r2SCAN meta-GGA predicts that the trigonal Hf2Nb2Mn6GaAl (01-12) surface in P-3m1, #164 has a work function φ of 3.8 eV. GGA-PBEsol predicts that the tetragonal Ca4MgPdSi2 (211) surface in I4/mcm, #140 has a work function φ of 2.6 eV. r2SCAN meta-GGA gives the monoclinic Ca2MnRuO6 (11-2) surface in P21/c, #14 a work function φ of 5.0 eV. r2SCAN meta-GGA gives the orthorhombic RuCuZn2 (010) surface in Cmcm, #63 a work function φ of 4.7 eV. r2SCAN meta-GGA predicts that the tetragonal TiAg4 (301) surface in I4/m, #87 has a work function φ of 3.9 eV. r2SCAN meta-GGA gives the monoclinic MoCo (102) surface in P21/m, #11 a work function φ of 4.8 eV. r2SCAN meta-GGA gives the tetragonal VRu3Ge2 (001) surface in P4/nmm, #129 a work function φ of 4.7 eV. r2SCAN meta-GGA predicts that the cubic Ga8BiAs6N (110) surface in F-43m, #216 has a work function φ of 4.7 eV. r2SCAN meta-GGA predicts that the tetragonal Fe3Co4 (105) surface in I4/mmm, #139 has a work function φ of 4.6 eV. r2SCAN meta-GGA gives the tetragonal Tb2CdGe2 (211) surface in P4/mbm, #127 a work function φ of 3.7 eV. GGA-PBEsol gives the hexagonal Mn2AlC (10-12) surface in P63/mmc, #194 a work function φ of 4.3 eV. r2SCAN meta-GGA predicts that the cubic NaY3Fe4Sn12 (110) surface in Pm-3n, #223 has a work function φ of 3.5 eV. r2SCAN meta-GGA gives the monoclinic MnFeSi2 (10-2) surface in P21, #4 a work function φ of 4.5 eV. GGA-PBEsol predicts that the orthorhombic Zr3Co (041) surface in Cmcm, #63 (spin polarization neglected) has a work function φ of 3.5 eV. r2SCAN meta-GGA gives the trigonal V2Mn3Ga (01-12) surface in P-3m1, #164 a work function φ of 4.5 eV. r2SCAN meta-GGA predicts that the (100) surface of Y3SiH4 in P4/mmm has a work function φ of 2.1 eV. r2SCAN meta-GGA gives the rhombohedral Y2Mn3Al (10-11) surface in R-3m, #166 a work function φ of 2.9 eV. r2SCAN meta-GGA gives the orthorhombic TaPtCu (001) surface in Pnma, #62 a work function φ of 3.9 eV. r2SCAN meta-GGA predicts that the hexagonal HfTi2 (21-31) surface in P6/mmm, #191 has a work function φ of 3.4 eV. GGA-PBEsol predicts that the tetragonal Fe5Si3 (101) surface in I4/mcm, #140 has a work function φ of 4.7 eV. r2SCAN meta-GGA gives the orthorhombic MgB2C2 (001) surface in Cmce, #64 a work function φ of 3.7 eV. r2SCAN meta-GGA gives the tetragonal TiMo2Fe2Ru4Zn2Sb (102) surface in I4/mmm, #139 a work function φ of 4.3 eV. r2SCAN meta-GGA gives the tetragonal TiMnSb (001) surface in P4/nmm, #129 a work function φ of 3.6 eV. r2SCAN meta-GGA gives the orthorhombic Tc2MnB (010) surface in Cmcm, #63 a work function φ of 5.0 eV.